DFT results

Q: What does LDA give for wurtzite AlN:Y with 16.7% cation substitution and Y columns running along the c axis (stress-free, Al40Y8N48 cell, uniform polarization reversal through the layered hexagonal structure)?
A: The half of the polarisation reversal 2P_s along the c-axis is 119.2 μC cm⁻².

Task: estimate the RPBE ΔSCF on r²SCAN+rVV10 geometries result for a Cl atom (bonded to Mo) of intact adsorbed MoCl5 on bare Rh(111) surface (coverage 1.01 per nm²) (remark: not checked against measurements; includes a rearrangement of the slab; a charge-transfer final state, so the main line may lie higher).
Answer: Cl 2p3/2 binding energy shift relative to Cl bonded to H in gas-phase HCl (work function of the adsorbate-free surface added) -5.01 eV